When Al substituting for Ni in MgNiSi (P4/nmm) (1 in 8) is calculated with MS-PBEl, the density of states within about 0.4 eV of the Fermi level is 0.452 states/eV per atom.
When a neutral Pt vacancy in NbRh2Pt (P4/mmm) (32-atom cell) is calculated with mBEEF, the density of states within about 0.4 eV of the Fermi level is 0.557 states/eV per atom.